Relaxed structures from a DFT study of atomic Ni adsorbed on Si-terminated NiSi2(111) precovered with 10.4 Si per nm²

They can include metastable forms and reference structures, such as a clean host or a free molecule. Learned potentials proposed many of the starting structures, and made any amorphous part.

A slab (Ni37Si84), relaxed in rev-vdW-DF2 with the first 54 atoms held:
121
Lattice="11.5344 0 0 -5.7672 9.9891 0 0 0 27.5" pbc="T T F"
Si 0 2.22 6
Si 3.845 2.22 6
Si 7.69 2.22 6
Si -1.922 5.55 6
Si 1.922 5.55 6
Si 5.767 5.55 6
Si -3.845 8.879 6
Si 0 8.879 6
Si 3.845 8.879 6
Ni 1.922 1.11 6.785
Ni 5.767 1.11 6.785
Ni 9.612 1.11 6.785
Ni 0 4.44 6.785
Ni 3.845 4.44 6.785
Ni 7.69 4.44 6.785
Ni -1.922 7.769 6.785
Ni 1.922 7.769 6.785
Ni 5.767 7.769 6.785
Si 0 0 7.57
Si 3.845 0 7.57
Si 7.69 0 7.57
Si -1.922 3.33 7.57
Si 1.922 3.33 7.57
Si 5.767 3.33 7.57
Si -3.845 6.659 7.57
Si 0 6.659 7.57
Si 3.845 6.659 7.57
Si 1.922 1.11 9.139
Si 5.767 1.11 9.139
Si 9.612 1.11 9.139
Si 0 4.44 9.139
Si 3.845 4.44 9.139
Si 7.69 4.44 9.139
Si -1.922 7.769 9.139
Si 1.922 7.769 9.139
Si 5.767 7.769 9.139
Ni 0 0 9.924
Ni 3.845 0 9.924
Ni 7.69 0 9.924
Ni -1.922 3.33 9.924
Ni 1.922 3.33 9.924
Ni 5.767 3.33 9.924
Ni -3.845 6.659 9.924
Ni 0 6.659 9.924
Ni 3.845 6.659 9.924
Si 0 2.22 10.709
Si 3.845 2.22 10.709
Si 7.69 2.22 10.709
Si -1.922 5.55 10.709
Si 1.922 5.55 10.709
Si 5.767 5.55 10.709
Si -3.845 8.879 10.709
Si 0 8.879 10.709
Si 3.845 8.879 10.709
Si -1.888 3.31 12.273
Si 1.941 3.304 12.291
Si 5.779 3.309 12.27
Si -3.818 6.63 12.277
Si 0.023 6.639 12.283
Si 3.866 6.644 12.287
Si -5.737 9.986 12.283
Si -1.895 9.98 12.279
Si 1.951 9.984 12.272
Ni 7.713 2.225 13.028
Ni 5.792 5.515 13.049
Ni -3.812 8.847 13.024
Ni 0.033 8.868 13.043
Ni 0.016 2.211 13.108
Ni 3.872 2.203 13.086
Ni -1.895 5.514 13.055
Ni 1.942 5.525 13.055
Ni 3.87 8.876 13.052
Si 1.944 1.067 13.837
Si 5.801 1.088 13.846
Si 3.862 4.423 13.847
Si -1.889 7.748 13.807
Si 1.95 7.756 13.822
Si 5.796 7.753 13.797
Si 9.627 1.097 13.869
Si 0.026 4.426 13.883
Si 7.72 4.432 13.865
Si 7.721 2.2 15.321
Si -1.88 5.465 15.435
Si 1.947 5.499 15.423
Si 5.8 5.488 15.408
Si -3.801 8.851 15.388
Si 0.037 8.875 15.414
Si 3.879 8.892 15.425
Si 0.027 2.21 15.503
Si 3.855 2.193 15.463
Ni 1.949 1.022 16.136
Ni 5.782 1.052 16.147
Ni -1.878 7.677 16.091
Ni 1.957 7.717 16.109
Ni 5.804 7.695 16.08
Ni 9.628 1.076 16.186
Ni 0.055 4.438 16.24
Ni 3.842 4.437 16.184
Ni 7.719 4.439 16.213
Si 5.714 3.304 16.895
Si 3.886 6.655 16.915
Si 0.023 -0.001 16.994
Si 1.956 3.203 16.989
Si -3.807 6.679 16.957
Si 0.049 6.672 16.962
Si -1.889 9.978 16.979
Si -1.841 3.292 17.052
Si 1.97 9.954 17.125
Ni 7.62 2.239 17.584
Si -1.813 8.132 18.439
Si 5.856 8.127 18.433
Si 2.039 8.018 18.491
Si 4.071 4.648 18.636
Si 0.16 4.804 18.721
Si 7.852 4.906 18.75
Si 6.088 3.4 19.333
Si 2.078 3.483 19.346
Si -1.806 3.603 19.43
Si 4.005 6.975 19.416
Si 0.086 7.098 19.487
Si -3.746 7.214 19.474

A slab (Ni37Si84), relaxed in rev-vdW-DF2 with the first 54 atoms held:
121
Lattice="11.5344 0 0 -5.7672 9.9891 0 0 0 27.5" pbc="T T F"
Si 0 2.22 6
Si 3.845 2.22 6
Si 7.69 2.22 6
Si -1.922 5.55 6
Si 1.922 5.55 6
Si 5.767 5.55 6
Si -3.845 8.879 6
Si 0 8.879 6
Si 3.845 8.879 6
Ni 1.922 1.11 6.785
Ni 5.767 1.11 6.785
Ni 9.612 1.11 6.785
Ni 0 4.44 6.785
Ni 3.845 4.44 6.785
Ni 7.69 4.44 6.785
Ni -1.922 7.769 6.785
Ni 1.922 7.769 6.785
Ni 5.767 7.769 6.785
Si 0 0 7.57
Si 3.845 0 7.57
Si 7.69 0 7.57
Si -1.922 3.33 7.57
Si 1.922 3.33 7.57
Si 5.767 3.33 7.57
Si -3.845 6.659 7.57
Si 0 6.659 7.57
Si 3.845 6.659 7.57
Si 1.922 1.11 9.139
Si 5.767 1.11 9.139
Si 9.612 1.11 9.139
Si 0 4.44 9.139
Si 3.845 4.44 9.139
Si 7.69 4.44 9.139
Si -1.922 7.769 9.139
Si 1.922 7.769 9.139
Si 5.767 7.769 9.139
Ni 0 0 9.924
Ni 3.845 0 9.924
Ni 7.69 0 9.924
Ni -1.922 3.33 9.924
Ni 1.922 3.33 9.924
Ni 5.767 3.33 9.924
Ni -3.845 6.659 9.924
Ni 0 6.659 9.924
Ni 3.845 6.659 9.924
Si 0 2.22 10.709
Si 3.845 2.22 10.709
Si 7.69 2.22 10.709
Si -1.922 5.55 10.709
Si 1.922 5.55 10.709
Si 5.767 5.55 10.709
Si -3.845 8.879 10.709
Si 0 8.879 10.709
Si 3.845 8.879 10.709
Si 3.875 -0.001 12.28
Si -1.895 3.305 12.279
Si 1.95 3.3 12.281
Si 5.796 3.301 12.282
Si -3.822 6.635 12.278
Si 0.032 6.634 12.278
Si 3.872 6.629 12.283
Si -5.743 9.985 12.28
Si 1.958 9.986 12.28
Ni -1.897 5.522 13.028
Ni -3.819 8.863 13.025
Ni 0.034 8.861 13.024
Ni 3.875 8.854 13.045
Ni 0.023 2.211 13.082
Ni 3.874 2.215 13.088
Ni 7.722 2.211 13.082
Ni 1.949 5.51 13.055
Ni 5.794 5.512 13.055
Si 1.948 1.088 13.838
Si 5.8 1.085 13.836
Si -1.894 7.749 13.781
Si 1.948 7.744 13.803
Si 5.8 7.746 13.805
Si 9.642 1.084 13.86
Si 0.019 4.426 13.861
Si 3.873 4.425 13.873
Si 7.726 4.426 13.861
Si -1.881 5.477 15.396
Si 1.96 5.458 15.432
Si 5.812 5.458 15.431
Si -3.806 8.863 15.382
Si 0.051 8.863 15.382
Si 3.891 8.86 15.413
Si 0.037 2.196 15.479
Si 3.892 2.194 15.478
Si 7.746 2.197 15.48
Ni 1.963 1.037 16.132
Ni 5.822 1.037 16.131
Ni -1.879 7.692 16.053
Ni 1.961 7.681 16.09
Ni 5.816 7.681 16.092
Ni 9.659 1.037 16.17
Ni 0.017 4.419 16.199
Ni 3.887 4.404 16.22
Ni 7.754 4.42 16.198
Si -3.794 6.671 16.927
Si 0.035 6.671 16.927
Si 3.887 6.652 16.923
Si 3.891 0.011 16.951
Si 1.95 3.218 16.99
Si 5.823 3.218 16.989
Si -5.713 9.983 17.001
Si 1.959 9.982 16.998
Si 9.654 3.21 17.065
Si -1.875 8.12 18.391
Si 1.95 8.098 18.438
Si 5.832 8.099 18.438
Si 0.002 4.78 18.605
Si 7.782 4.78 18.604
Si 3.891 4.832 18.697
Si 1.928 3.587 19.346
Si 5.851 3.591 19.345
Si 3.891 7.124 19.42
Si -1.878 3.423 19.471
Si -3.753 7.165 19.468
Si 0.001 7.167 19.471
Ni -1.875 5.76 19.558

A slab (Ni37Si84), relaxed in rev-vdW-DF2 with the first 54 atoms held:
121
Lattice="11.5344 0 0 -5.7672 9.9891 0 0 0 27.5" pbc="T T F"
Si 0 2.22 6
Si 3.845 2.22 6
Si 7.69 2.22 6
Si -1.922 5.55 6
Si 1.922 5.55 6
Si 5.767 5.55 6
Si -3.845 8.879 6
Si 0 8.879 6
Si 3.845 8.879 6
Ni 1.922 1.11 6.785
Ni 5.767 1.11 6.785
Ni 9.612 1.11 6.785
Ni 0 4.44 6.785
Ni 3.845 4.44 6.785
Ni 7.69 4.44 6.785
Ni -1.922 7.769 6.785
Ni 1.922 7.769 6.785
Ni 5.767 7.769 6.785
Si 0 0 7.57
Si 3.845 0 7.57
Si 7.69 0 7.57
Si -1.922 3.33 7.57
Si 1.922 3.33 7.57
Si 5.767 3.33 7.57
Si -3.845 6.659 7.57
Si 0 6.659 7.57
Si 3.845 6.659 7.57
Si 1.922 1.11 9.139
Si 5.767 1.11 9.139
Si 9.612 1.11 9.139
Si 0 4.44 9.139
Si 3.845 4.44 9.139
Si 7.69 4.44 9.139
Si -1.922 7.769 9.139
Si 1.922 7.769 9.139
Si 5.767 7.769 9.139
Ni 0 0 9.924
Ni 3.845 0 9.924
Ni 7.69 0 9.924
Ni -1.922 3.33 9.924
Ni 1.922 3.33 9.924
Ni 5.767 3.33 9.924
Ni -3.845 6.659 9.924
Ni 0 6.659 9.924
Ni 3.845 6.659 9.924
Si 0 2.22 10.709
Si 3.845 2.22 10.709
Si 7.69 2.22 10.709
Si -1.922 5.55 10.709
Si 1.922 5.55 10.709
Si 5.767 5.55 10.709
Si -3.845 8.879 10.709
Si 0 8.879 10.709
Si 3.845 8.879 10.709
Si 3.874 0 12.284
Si -1.897 3.306 12.277
Si 1.958 3.31 12.287
Si 5.783 3.311 12.285
Si -3.817 6.635 12.282
Si 0.025 6.635 12.282
Si 3.871 6.624 12.278
Si -5.732 9.979 12.276
Si 1.943 9.98 12.275
Ni 3.871 8.841 12.999
Ni -3.814 8.858 13.031
Ni 0.026 8.858 13.032
Ni 0.036 2.215 13.061
Ni 3.872 2.211 13.11
Ni 7.704 2.215 13.059
Ni -1.896 5.515 13.052
Ni 1.948 5.527 13.068
Ni 5.795 5.527 13.069
Si 9.638 1.069 13.764
Si -1.895 7.753 13.807
Si 1.954 7.764 13.829
Si 5.79 7.764 13.826
Si 1.949 1.076 13.865
Si 5.798 1.077 13.867
Si 0.031 4.422 13.865
Si 3.873 4.428 13.88
Si 7.715 4.422 13.865
Si 0.064 2.195 15.43
Si 7.715 2.195 15.428
Si -1.882 5.473 15.418
Si 1.961 5.478 15.445
Si 5.811 5.478 15.444
Si 3.887 8.84 15.365
Si -3.806 8.863 15.409
Si 0.049 8.863 15.408
Si 3.891 2.192 15.512
Ni 9.658 1.009 15.993
Ni -1.879 7.681 16.08
Ni 1.97 7.707 16.118
Ni 5.803 7.708 16.114
Ni 1.947 1.03 16.177
Ni 5.838 1.028 16.178
Ni 0.042 4.415 16.217
Ni 3.887 4.433 16.224
Ni 7.731 4.414 16.217
Si 9.655 3.196 16.908
Si -3.799 6.66 16.925
Si 0.037 6.662 16.93
Si 3.887 6.676 16.95
Si 1.966 3.219 17
Si 5.811 3.217 17.002
Si -1.876 9.974 16.991
Si -0.026 0.184 17.234
Si 7.808 0.179 17.231
Ni 9.656 1.38 18.344
Si -1.871 8.113 18.432
Si 1.984 8.104 18.437
Si 5.805 8.106 18.432
Si 0.046 4.77 18.704
Si 3.894 4.827 18.704
Si 7.737 4.764 18.7
Si -1.873 3.455 19.339
Si 1.983 3.533 19.352
Si 5.799 3.53 19.355
Si -3.79 7.092 19.416
Si 0.046 7.095 19.425
Si 3.897 7.11 19.455
